Calculated properties

r2SCAN run on PtTe (P63/mmc) finished: N(E) within ~0.2 eV of EF = 0.554 states/eV per atom
HSE12s run on ScPd6Sn2(10-10) surface (P-62m), slab thickness = 19.4 Å finished: N(E) within ~0.2 eV of EF = 0.246 states/eV per atom
r²SCAN+rVV10 run on LaPdCuSn2(100) surface (P4/nmm), slab thickness = 4.5 Å finished: N(E) within ~0.2 eV of EF = 0.695 states/eV per atom
vdW-DF3-opt2 run on Hf2NiSi2 (C2/m) finished: N(E) within ~0.2 eV of EF = 0.545 states/eV per atom